Task: estimate the r2SCAN+rVV10 result for Hf₀.₅Zr₀.₅O₂ (Pca2₁) ((111) film at 0% biaxial strain, one quasi-random Hf16Zr16O64 cell).
Answer: density 8.271 g/cm³ and effective polar phonon frequency 310 cm-1

Q: What does DFT-PBEsol give for randomly placed Rh atoms on Si sites in cubic RhSi (rhodium silicide) (space group P2₁3) (6.2 per 100 lattice sites, or 12% of the Si sites)?
A: The density is 8.93 g/cm³ and the volume change from the perfect crystal with as many sites (uncertain by 0.5 points or more) is 2.1 %.

Task: estimate the r2SCAN+rVV10 result for polar orthorhombic Hf₀.₅Zr₀.₅O₂ with Ge substituting for 18.8% of the cations (stress-free, one quasi-random Hf13Zr13Ge6O64 cell) (remark: the polar phase is strongly distorted).
Answer: density 7.757 g/cm³

Task: estimate the PBEsol on rescaled r2SCAN cells result for Ti₃₅Si₂₂N₄₃, amorphous phase (without spin) (remark: not checked against measurements; a learned potential made the glass).
Answer: density 4.05 g/cm³

Task: estimate the r2SCAN+rVV10 result for wurtzite-structure AlN containing 8.33 at.% zinc and 8.33 at.% titanium relative to total cations ((0001) film at -3% biaxial strain, one quasi-random Al40Zn4Ti4N48 cell).
Answer: density 3.738 g/cm³, effective polar phonon frequency (perpendicular to c) 684 cm-1 and effective polar phonon frequency (along c) 611 cm-1

Task: estimate the r2SCAN+rVV10 result for P42/nmc-phase ZrO₂ whose cation sites are 6.25% Sb and whose O sites are 1.56% vacant, the vacancies compensating the dopant (stress-free, one quasi-random Zr30Sb2O63 cell) (remark: the tetragonal cell is distorted, and is tetragonal only on average).
Answer: density 6.082 g/cm³ and effective polar phonon frequency 236 cm-1

Q: What does DFT-PBEsol give for randomly placed C atoms on Si sites in tetragonal WSi₂ (tungsten disilicide) (space group I4/mmm) (3.2 per 100 lattice sites, or 5% of the Si sites) (remark: many defects may have changed form on relaxing)?
A: The density is 9.98 g/cm³ and the volume change from the perfect crystal with as many sites (uncertain by 0.5 points or more) is -1.0 %.

Task: estimate the r2SCAN+rVV10 result for t-ZrO₂ (space group P42/nmc) co-doped with 6.25% Al and 6.25% Sc on cation sites plus 3.12% compensating V_O per O site (stress-free, one quasi-random Zr28Al2Sc2O62 cell) (remark: the tetragonal cell is distorted, and is tetragonal only on average).
Answer: density 5.759 g/cm³ and effective polar phonon frequency 263 cm-1